DFT results

| compound | case | method | remark | result |
|---|---|---|---|---|
| vacancy-compensated Ca-doped Pca2₁ ZrO₂, Ca on 3.12% of cation sites and vacancies on 1.56% of O sites | (001) film at -2% biaxial strain, one quasi-random Zr31CaO63 cell, uniform polarization reversal through the tetragonal structure | DFT-r2SCAN | not checked against measurements | ferroelectric switching energy barrier 34.9 meV per formula unit; end-point energy difference of the switching path (final minus initial) at fixed dopant arrangement 17.6 meV per formula unit; c-axis spontaneous polarization, half the polarization change on switching 53.3 μC/cm² |
| vacancy-compensated Mg-doped Pca2₁ ZrO₂, Mg on 3.12% of cation sites and vacancies on 1.56% of O sites | (001) film at +2% biaxial strain, one quasi-random Zr31MgO63 cell, uniform polarization reversal with the polar and spacer layers swapping roles | r2SCAN+rVV10 | not checked against measurements; the path passes a structure below both polar states | ferroelectric switching energy barrier 18.0 meV per formula unit |